Computed values

oxygen vacancy (V_O) in amorphous InGaZnO4 quenched at 270 K/ps, mean over 5 sites with 1 In + 1 Ga + 2 Zn around the O site by hybrid DFT (HSE06) (remark: a learned potential made the glass; probably too shallow; leaves out levels buried in the valence band; some of its traps are shallow in r2SCAN, and may ionise in a larger cell) => occupied Kohn-Sham defect level with respect to the conduction band edge, charge 0 -1.26 eV
α-cristobalite SiO2(101) at a surface fluorine coverage of 4.9 nm⁻², surface Si atom (bonded to F and 2 O, and to O of the adsorbate; 1.5 Å below the adsorbate-free surface's top heavy atom) beside adsorbed atomic O, coverage 0.61 per nm² by r²SCAN on r²SCAN+rVV10 geometries (remark: a bond of the surface opens) => ground-state Bader charge of Si 3.23 e, Q_Bader of Si (final state, incl. core-hole charge) 3.51 e